{"compound": "ScVP", "space_group": "P4/nmm", "method": "r2SCAN", "mean imaginary part of the interband dielectric function from 800 to 2500 nm": 31}
{"compound": "Sc3SbPO", "space_group": "P21/m", "method": "r2SCAN", "mean imaginary part of the interband dielectric function from 800 to 2500 nm": 9.6}
{"compound": "B3NbY", "space_group": "P2_1/m", "method": "r2SCAN", "mean imaginary part of the interband dielectric function from 800 to 2500 nm": 30}
{"compound": "Ca3In3PdSi2", "space_group": "P-62m", "method": "r2SCAN", "mean imaginary part of the interband dielectric function from 800 to 2500 nm": 22}
{"compound": "IrLaTa", "space_group": "P4/nmm", "method": "r2SCAN", "mean imaginary part of the interband dielectric function from 800 to 2500 nm": 21}
{"compound": "Be8Re3Ta", "space_group": "P3m1", "method": "r2SCAN", "mean imaginary part of the interband dielectric function from 800 to 2500 nm": 40}
{"compound": "CrV2W3", "space_group": "Cmmm", "method": "r2SCAN", "mean imaginary part of the interband dielectric function from 800 to 2500 nm": 37}
{"compound": "Mg6Ag10Ga", "space_group": "P-31m", "method": "r2SCAN", "mean imaginary part of the interband dielectric function from 800 to 2500 nm": 39}
{"compound": "NiScY2", "space_group": "Pnma", "method": "r2SCAN", "mean imaginary part of the interband dielectric function from 800 to 2500 nm": 34}
{"compound": "Ba2Rh2Si", "space_group": "C2/c", "method": "r2SCAN", "mean imaginary part of the interband dielectric function from 800 to 2500 nm": 24}
{"compound": "ordered Hf0.5Zr0.5Pd3", "space_group": "P6_3/mmc", "method": "r2SCAN", "mean imaginary part of the interband dielectric function from 800 to 2500 nm": 13}
{"compound": "AsRh2Sr2", "space_group": "C2/c", "method": "r2SCAN", "mean imaginary part of the interband dielectric function from 800 to 2500 nm": 27}
{"compound": "Ag5AsPd6", "space_group": "Immm", "method": "r2SCAN", "mean imaginary part of the interband dielectric function from 800 to 2500 nm": 40}
{"compound": "Y3InN", "space_group": "P63/mmc", "method": "r2SCAN", "mean imaginary part of the interband dielectric function from 800 to 2500 nm": 22}
{"compound": "PSbTiZr", "space_group": "P-3m1", "method": "r2SCAN", "mean imaginary part of the interband dielectric function from 800 to 2500 nm": 35}
{"compound": "PPb3Zr5", "space_group": "P6_3/mcm", "method": "r2SCAN", "mean imaginary part of the interband dielectric function from 800 to 2500 nm": 27}
{"compound": "BGeLa2Rh6", "space_group": "Pmmn", "method": "r2SCAN", "mean imaginary part of the interband dielectric function from 800 to 2500 nm": 35}
{"compound": "HfSbZr", "space_group": "P4/nmm", "method": "r2SCAN", "mean imaginary part of the interband dielectric function from 800 to 2500 nm": 27}
{"compound": "AgCu2In", "space_group": "Fm-3m", "method": "r2SCAN", "mean imaginary part of the interband dielectric function from 800 to 2500 nm": 1.7}
{"compound": "AgGe2NiSr", "space_group": "I-4m2", "method": "r2SCAN", "mean imaginary part of the interband dielectric function from 800 to 2500 nm": 15}
{"compound": "BSSe2Y4", "space_group": "I-4m2", "method": "r2SCAN", "mean imaginary part of the interband dielectric function from 800 to 2500 nm": 12}
{"compound": "AlGePt6", "space_group": "P4/mmm", "method": "r2SCAN", "mean imaginary part of the interband dielectric function from 800 to 2500 nm": 21}
{"compound": "Pd2AuAs", "space_group": "Cmcm", "method": "r2SCAN", "mean imaginary part of the interband dielectric function from 800 to 2500 nm": 47}
{"compound": "La2RhSi2", "space_group": "C2/m", "method": "r2SCAN", "mean imaginary part of the interband dielectric function from 800 to 2500 nm": 28}
{"compound": "AgAu9Pd2", "space_group": "P4/mmm", "method": "r2SCAN", "mean imaginary part of the interband dielectric function from 800 to 2500 nm": 15}
{"compound": "GeNbTi2", "space_group": "P4/mmm", "method": "r2SCAN", "mean imaginary part of the interband dielectric function from 800 to 2500 nm": 39}
{"compound": "GaGeZr4", "space_group": "I422", "method": "r2SCAN", "mean imaginary part of the interband dielectric function from 800 to 2500 nm": 31}
{"compound": "CSeTi2", "space_group": "P6_3/mmc", "method": "r2SCAN", "mean imaginary part of the interband dielectric function from 800 to 2500 nm": 36}
{"compound": "Ir2HfAl", "space_group": "P4/mmm", "method": "r2SCAN", "mean imaginary part of the interband dielectric function from 800 to 2500 nm": 13}
{"compound": "Ca2CuIn6Sn2", "space_group": "P4/mmm", "method": "r2SCAN", "mean imaginary part of the interband dielectric function from 800 to 2500 nm": 58}
{"compound": "Ir3Ge4", "space_group": "C2/m", "method": "r2SCAN", "mean imaginary part of the interband dielectric function from 800 to 2500 nm": 15}
{"compound": "ordered Mg0.5Zn4.5Ag", "space_group": "P6/mmm", "method": "r2SCAN", "mean imaginary part of the interband dielectric function from 800 to 2500 nm": 52}